DFT results

PBEsol (partly with r²SCAN force constants) + T-matrix and Boltzmann transport predicts that an In-for-C substitution (InC) in 4H-SiC (P6_3mc, no. 186) (4H polytype, C(h) site, q = -1, no phonon-carrier scattering, directionally averaged) (remark: the same calculation in r2SCAN missed its lab check on dopants that give free carriers; the defect's scattering is probably a little low; rough, as it's largely extrapolated to long waves; from a small supercell, whose images affect the defect strongly) has a lattice thermal conductivity at 300 K (1e21 defects/cm³) of 40.9 W/(m K).